Calculated properties

compound & symmetry & functional & magnetization M [Bohr magnetons per atom] \\
\hline
Ta$_{4}$Fe$_{2}$N & No. 227 & DFT (r2SCAN) & 0.6 \\